We ran LDA on Ge replacing Sb (next to 2 S, 1 Se and 3 Te) in Sb2SeSTe (P2/m) (substitution level 1/16) (remark: doubtful: it includes the strain energy of another functional's geometry) and found that its substitutional energy is 0.12 eV.
When Ta substituting for Ti (site 2 of 3) in Ti4GeSi7 (C2) (1 in 8) is calculated with PET-OMat-S (machine-learned potential), the substitutional energy is 0.24 eV.
When Mg replacing Cd (site 2 of 3) in Cd3HgZn2S6 (Cm) (substitution level 1/9) is calculated with WC (remark: doubtful: it includes the strain energy of another functional's geometry), the substitutional energy is -1.70 eV.
We ran GGA-PBEsol on P replacing Ge in Si4GeC3 (P-43m) (substitution level 1/4) (remark: doubtful: it includes the strain energy of another functional's geometry) and found that its substitutional energy is -2.53 eV.
We ran r²SCAN on As replacing Se in TaMoS2Se2 (P-6m2) (substitution level 1/8) (remark: doubtful: it includes the strain energy of another functional's geometry) and found that its substitutional energy is 1.72 eV.
When Ta substituting for W (site 1 of 2) in W3MoSi8 (Cmmm) (1 in 9) is calculated with r²SCAN (remark: doubtful), the substitutional energy is -0.05 eV.
We ran revPBE+D3(BJ) on a substitutional As atom in lonsdaleite (carbon) (P63/mmc) (substitution level 1/48) (remark: doubtful: it includes the strain energy of another functional's geometry) and found that its substitutional energy is 9.72 eV.
We ran GGA-PBE on Mg replacing Ag in Heusler LiAg2In (substitution level 1/16) (remark: doubtful) and found that its substitutional energy is 0.09 eV.
We ran revTPSS on Pb substituting for In in InAl2P3 (P3m1) (under -2.4% of biaxial strain in the (0001) plane ({111} on the underlying cubic axes), 1 in 4) (remark: doubtful: it includes the strain energy of another functional's geometry) and found that its substitutional energy is 1.67 eV.
We ran PET-MAD-S 1.6 (machine-learned potential) on Hg replacing Ga in GaAlPSb (I212121) (substitution level 1/8) and found that its substitutional energy is 1.00 eV.
We ran SCAN on P replacing S in Hg2STe (P-4m2) (doped at 1 in 8, biaxially strained by -0.5% in the (001) plane) (remark: doubtful: it includes the strain energy of another functional's geometry) and found that its substitutional energy is 0.88 eV.
We ran PBEsol+D3(BJ) on Se substituting for Cl (6-fold site) in MgAg6Cl8 (I4/mmm) (1 in 16) (remark: doubtful: it includes the strain energy of another functional's geometry) and found that its substitutional energy is 1.28 eV.
We ran SevenNet-0+D3(BJ) (machine-learned potential) on Ge replacing Al in InAlSb2 (R3m) (substitution level 1/7) and found that its substitutional energy is 0.57 eV.
We ran LAK on Bi replacing Ta in TaNbVN3 (R3) (substitution level 1/4) (remark: doubtful: it includes the strain energy of another functional's geometry) and found that its substitutional energy is 7.81 eV.
We ran GGA-PBEsol on Ag replacing Pd (8-fold site) in CaPd5 (P6/mmm) (substitution level 1/30) and found that its substitutional energy is 0.22 eV.
When Br replacing O in GeSiN2O (Cc) (substitution level 1/6) is calculated with GGA-PBE (remark: doubtful: it includes the strain energy of another functional's geometry), the substitutional energy is 5.07 eV.
When Nb replacing Zr in t-zirconia (substitution level 1/8) is calculated with GGA-PBE (remark: doubtful: it includes the strain energy of another functional's geometry), the substitutional energy is 3.35 eV.
When B replacing C (site 5 of 6) in GeSi5C6 (P3m1) (substitution level 1/24) is calculated with GGA-PBE (remark: doubtful: it includes the strain energy of another functional's geometry), the substitutional energy is 1.93 eV.
When Bi replacing Mo in Mg2MoN2Cl (P-6m2) (substitution level 1/4) is calculated with GGA-PBEsol, the substitutional energy is 2.34 eV.
We ran PET-OMat-S (machine-learned potential) on Si replacing P in CdSnPSb (R3m) (substitution level 1/7) and found that its substitutional energy is 1.31 eV.
We ran r²SCAN on N replacing C (site 2 of 2) in 4H-silicon carbide (doped at 1 in 16, biaxially strained by -1% in the (0001) plane) (remark: doubtful: it includes the strain energy of another functional's geometry) and found that its substitutional energy is 0.20 eV.
We ran GGA-PBEsol on Ga substituting for Zn (site 2 of 4) in Mg2Zn4S3Se3 (P3m1) (1 in 12) and found that its substitutional energy is 1.27 eV.
We ran GGA-PBE on Se replacing S in galena (lead sulfide) (Fm-3m) (substitution level 1/16) and found that its substitutional energy is 0.03 eV.
We ran rSCAN on F substituting for O in IrO2 (P42/mnm) (1 in 16) (remark: doubtful: it includes the strain energy of another functional's geometry) and found that its substitutional energy is 0.05 eV.
When Te replacing I in MoPI (P63mc) (substitution level 1/8) is calculated with PET-OMat-S (machine-learned potential) (remark: doubtful: it includes the strain energy of another functional's geometry), the substitutional energy is -0.51 eV.
We ran GGA-PBE on As replacing Si (next to 3 Ge and 1 Si) in GeSi2 (P3m1) (substitution level 1/16) and found that its substitutional energy is 0.41 eV.
When Te replacing Sb in GaAlAsSb (Pmm2) (-3% (001) epitaxial strain ({001} in tetragonal indexing), dopant fraction 1/8) is calculated with LDA (remark: doubtful: it includes the strain energy of another functional's geometry), the substitutional energy is 0.20 eV.
We ran LDA on B replacing Si (site 2 of 2) in α-silicon nitride (P31c) (substitution level 1/12) and found that its substitutional energy is 2.71 eV.
We ran MACE-MPA-0+D3(BJ) (machine-learned potential) on Lu replacing Hf (next to 6 S) in Hf2S3Se (P3m1) (substitution level 1/8) and found that its substitutional energy is -0.12 eV.
We ran PET-OMAD-S+D3(BJ) (machine-learned potential) on In substituting for Hg (next to 3 Se and 1 Te) in Hg2SeTe (R3m) (1 in 14) and found that its substitutional energy is -0.58 eV.
When Ga replacing Ge (4-fold site) in LaRhGe3 (I4mm) (substitution level 1/15) is calculated with PET-MAD-S 1.6 (machine-learned potential), the substitutional energy is -0.19 eV.
When Ge replacing P in Al2NP (R3m) (substitution level 1/7) is calculated with r²SCAN+D3(BJ) (remark: doubtful: it includes the strain energy of another functional's geometry), the substitutional energy is 2.68 eV.